1. gas-phase silylation reaction RuCl2(CO)3 + SiH4 → Ru(SiH3)Cl(CO)3 + HCl: ωB97X-D3(BJ) singlet TS entropy relative to isolated reactants (T = 298 K, p = 1 bar) -145.5 J/(mol K), ZPE contribution to ΔH‡ relative to the separated reactants on the singlet surface -0.9 kJ mol⁻¹
2. a-SiO2 (4.1 OH/nm²), Mo(CO)6 adsorbed on a full inhibitor layer of HCOOH (bound by HCOOH + OH* → CHO2* + H2O; 4.1 per nm²), less one molecule per cell,, supercell area of 1.45 nm²: transition-state theory on HSE06-D3(BJ)//r2SCAN+rVV10 (remark: not checked against measurements; one patch of a glass that a learned potential made; the slab has a lower form; with estimated vibrations) Arrhenius parameter Ea of molecular desorption at 250 °C 0.67 eV, log10 of the rate constant for non-dissociative desorption in s⁻¹ at 150 °C 8.4, log10 of the rate constant for non-dissociative desorption in s⁻¹ at 250 °C 9.9, log10 of the rate constant for non-dissociative desorption in s⁻¹ at 350 °C 11.0
3. amorphous InGaZnO4, O atom (bonded to 1 In, 1 Ga and 2 Zn; to 1 In, 1 Ga and 1 Zn without the defect; 2.52 Å from the defect) at an O vacancy holding one H (charge +1; as H on metal; the missing O was bonded to 3 In and 1 Zn; nearest metals Zn at 2.1 Å, In at 2.1 Å, In at 2.6 Å, In at 2.8 Å and Ga at 3.0 Å): r2SCAN (remark: not checked against measurements; a learned potential made the glass; the structure isn't a minimum in HSE06; without the cell's charged background, about 0.2 eV higher per unit of positive charge; with the core hole its sign may differ) initial-state contribution to the O 1s binding energy shift from the average over O atoms in the defect-free film -0.09 eV, initial-state O 1s core-level binding energy shift relative to the same atom in the defect-free structure 0.12 eV
4. polar o-Hf0.5Zr0.5O2 with 6.25% of the cations replaced by Y and 1.56% of the O sites left vacant as compensation, (001) layer, 0% biaxial strain, one quasi-random Hf15Zr15Y2O63 structure, lowest polarization-inversion path found with no constraint on the path, 32 formula units: HSE06 on r2SCAN+rVV10 geometries (remark: not checked against measurements; the path passes a structure below both polar states) ferroelectric switching energy barrier 35.2 meV per formula unit
5. substitutional Pt at a site 1.2 Å below the Cu(110) surface: rev-vdW-DF2 (remark: this method missed its lab check on pure metals) substitution energy E_sub (Pt on the Cu site, elemental solid reference states) -0.59 eV, segregation energy relative to the equivalent site 3.7 Å below the surface (negative if this site is favored) -0.01 eV
6. Si2=N• dangling bond near the Si3N4/polar GaN interfaces, 5.5 Å into the amorphous Si3N4 from interface 1, the Ga face, (0001), of GaN against Si3N4, total charge 0, reaction: N• + H2 → N-H + H: HSE06 (remark: one path at one site in one model; an end point may not be fully relaxed; the path dips below its end; not checked against measurements) final-state energy, EFS, with the bare neutral dangling bond and H2 in the gas phase as the energy zero 0.01 eV
7. clean Ir(111), Zr atom (bonded to 4 N, and to 2 Ir of the surface) of intact adsorbed Zr(NMe2)4, θ = 0.98 nm⁻²: r2SCAN on r2SCAN+rVV10 geometries initial-state Bader charge of Zr (no core hole) 2.27 e, QTAIM charge of Zr in the presence of the core hole, including the hole's charge 2.09 e, core-hole-induced increase in the adsorbate's Bader electron count (overestimates CT) 0.91
8. β-Si3N4(0001) with 6.0 NH2 and 6.0 NH per nm², surface Si atom (bonded to 3 N, and to O of the adsorbate; 1.4 Å below the adsorbate-free surface's top heavy atom) beside reacted MeCHO (turned into C2H6NO (with NH2 from the slab, on Si)), coverage 0.67 per nm²: HSE06 ΔSCF on r2SCAN+rVV10 geometries (remark: its lab check passed, but had no case like this; other products may be lower) Si 2p3/2 BE (vs. E_vac of the adsorbate-free surface, one-point calibration to experiment) 105.01 eV, EB(Si 2p3/2) − EB(substrate Si 2p3/2) 0.33 eV
9. a-InGaZnO (In:Ga:Zn = 3:1:2), O atom (bonded to 1 In, 1 Ga and 1 Zn at 1.92 to 2.05 Å), sample 5, generated by quenching, no defect introduced: HSE06 on r2SCAN geometries (remark: such values missed their lab check; a learned potential made the glass) oxygen-17 quadrupolar coupling C_Q 4.55 MHz
10. gas-phase reaction ZnH(tBu) → ZnH + tBu: a collision-limit estimate on ωB97M(2)//PBE0-D3(BJ) (remark: not checked against measurements) log10 of an upper bound on the high-pressure rate constant in s⁻¹ at 200 °C -9.7, log10 of an upper bound on the high-pressure rate constant in s⁻¹ at 300 °C -4.8, log10 of an upper bound on the high-pressure rate constant in s⁻¹ at 400 °C -1.3
11. AlHI2(a) → AlHI(a) + I(a) on the Mo(110) facet: RPBE//rev-vdW-DF2 (remark: this method puts whole depositions too far uphill; a bond is so stretched that an adsorbate may be little more than its pieces; an adsorbate has partly split) reaction energy at infinite separation of the adsorbed species -0.14 eV
12. H2O + Si(OH)3(CH2SiH3) reaction yielding SiH3(CH3) + Si(OH)4 in water, undissociated solutes at 1 mol L⁻¹ in pure water, no explicit solvent molecules: DLPNO-CCSD(T)/CBS//B3LYP-D4 plus ωB97M-V/SMD solvation (remark: checked against only a few measurements) free energy of reaction ΔGr (T = 25 °C) -96.1 kJ mol⁻¹
13. monoclinic hafnium dioxide (P2_1/c, #14), V_O-C_O pair, charge +1, spin 1/2, on the O site with 4 Hf at a mean 2.20 Å and the O site with 3 Hf at a mean 2.08 Å, about C1 symmetry, nucleus: Hf with 5 O at 2.04 to 2.17 Å and 1 C at 2.16 Å, 2.16 Å from the atom with the most spin: PBEsol on HSE06 geometries (remark: this charge is never the stable one; the isotropic part lacks core polarization) Hf-177 isotropic HFCC 15.6 MHz, ¹⁷⁷Hf dipolar HFC A_dip (A∥ = A_iso + 2A_dip) 4.14 MHz
14. CH3N adsorbed on Al-terminated Al3Ta(110): rev-vdW-DF2 (remark: this method missed its lab check) formation energy relative to CH4(g), NH3(g) and H2(g) -0.02 eV
15. bond scission in a free SnH2(NH3) molecule to form SnH2 and NH3: B2GP-PLYP-D3(BJ)//ωB97X-D3(BJ) (remark: not checked against measurements) bond dissociation energy (BDE) at 0 K 0.81 eV
16. amorphous SiO2 (OH/Si = 1/6, modeled as Si36O75H6), one He atom, lowest-energy site in one cell, centered 2.94 Å from the nearest atom of the pristine glass, shortest contact He–O 2.96 Å: r2SCAN on r2SCAN+rVV10 geometries (remark: not checked against measurements; the glass is a bond-switching model) gas insertion energy E_ins (w.r.t. the free gas, negative for binding) 0.00 eV